DFT results

| Crystal | Space group | System | Theory | Remark | Result |
|---|---|---|---|---|---|
| SrCa4Pd2 | #11 | - | r2SCAN | - | average atomic basin volume of strontium from Bader analysis 26.7 Å^3; average atomic basin volume of calcium from Bader analysis 21.3 Å^3; average atomic basin volume of palladium from Bader analysis 53.2 Å^3 |
| CeYb3S6 | #11 | - | r2SCAN+rVV10 | - | magnitude of ms(Ce) with SOC 0.43 μB; magnitude of ms(Yb) with SOC 0.59 μB; net spin moment with SOC 1.67 μB per formula unit |
| CoCrV4O12 | #1 | - | r2SCAN+U | - | opposite-spin valence band edge below the VBM 2.07 eV; E_CBM(opposite spin) − E_CBM 0.13 eV |
| Ir2B3 | #194 | 193Ir Mössbauer resonance | r2SCAN | - | δIS (Ir, rel. to Ir metal) 0.63 mm/s |
| CoPa6Cl15 | #229 | - | r2SCAN+U+rVV10 | - | magnitude of ms(Co) with SOC 0.15 μB; magnitude of ms(Pa) with SOC 0.88 μB; net spin moment with SOC 1.86 μB per formula unit |
| TiRh2Cu | #59 | - | r2SCAN | - | number of electrons in occupied 3d states per Ti atom 2.7; occupied Ti 3d band center relative to the Fermi level -2.50 eV; number of electrons in occupied 4d states per Rh atom 8.4; occupied Rh 4d band center relative to the Fermi level -2.60 eV; number of electrons in occupied 3d states per Cu atom 9.7; occupied Cu 3d band center relative to the Fermi level -2.34 eV |
| YMn4Ga8 | #139 | - | r2SCAN | - | stiffness matrix element C11 151 GPa; stiffness matrix element C12 65.3 GPa; stiffness matrix element C13 37.8 GPa; stiffness matrix element C33 125 GPa; stiffness matrix element C44 44.8 GPa; stiffness matrix element C66 42.1 GPa |
| La4SiSbTe2 | #10 | - | r2SCAN+rVV10 | metallic, and in good metals electrons carry most of the heat | bulk modulus divided by modulus of rigidity 1.77; P-wave velocity VP 4.15 km s⁻¹; transverse acoustic velocity 2.36 km s⁻¹; average speed of sound 2.62 km s⁻¹; Debye temperature 242 K; minimum phonon thermal conductivity 0.48 W/(m K) |
| ZnMo2O7 | P21 | - | r2SCAN shifted to the HSE06 gap | - | refractive index at 589 nm at 3° to the c axis 1.87; refractive index along the b axis at 589 nm 1.93; index of refraction at 589 nm approximately perpendicular to the bc-plane 1.96 |
| Ca3Al2Ge3 | #63 | - | r2SCAN | - | Al–Ge nearest-neighbor distance 2.57 angstrom; Ca–Ge nearest-neighbor distance 2.91 angstrom |
| C3H4N3ORbS3 | #2 | - | r2SCAN+rVV10 | - | theoretical bandgap 2.46 eV |
| Pb2VCl6 | #148 | - | r2SCAN+U+rVV10 | - | Vzz at the Cl nucleus -3.92 ×10²¹ V/m²; asymmetry parameter η of the Cl EFG tensor 0.36; Cl NQCC (absolute value) 7.75 MHz; maximum chlorine nuclear quadrupole resonance (NQR) frequency 3.96 MHz |
| Gd3CuO6 | #2 | - | r2SCAN | - | modulus of rigidity 59.1 GPa; Young's modulus E 155 GPa; ν 0.31; mass density 7.85 g cm⁻³; inverse volume compressibility 131 GPa; universal anisotropy index (5G_V/GR + KV/KR − 6) 1.4 |
| Cs3O | P63/mcm | - | r2SCAN+rVV10 | - | Vzz at the Cs nucleus 14.3 ×10²¹ V/m²; asymmetry parameter η of the Cs EFG tensor 0.63; Cs NQCC (absolute value) 1.19 MHz; maximum cesium nuclear quadrupole resonance (NQR) frequency 0.244 MHz; Vzz at the O nucleus -1.54 ×10²¹ V/m²; asymmetry parameter η of the O EFG tensor 0.00 |
| KAgF4 | #140 | - | r2SCAN | - | average Bader charge of K 0.91 e; average Bader charge of Ag 1.53 e; average Bader charge of F -0.61 e |
| Ca3Ag2Br8 | #12 | - | r2SCAN+rVV10 | - | Vzz at the Ag nucleus 11.4 ×10²¹ V/m²; asymmetry parameter η of the Ag EFG tensor 0.01 |